1. C at the Σ5 (210)[001] symmetric tilt grain boundary in fcc Ag, most stable site, one solute atom per 0.75 nm²: DFT (r2SCAN) smallest C-Ag spacing around the C solute 2.23 angstrom, QTAIM charge of the C solute -0.75 e, atomic volume of the C solute (Voronoi) 11.7 Å3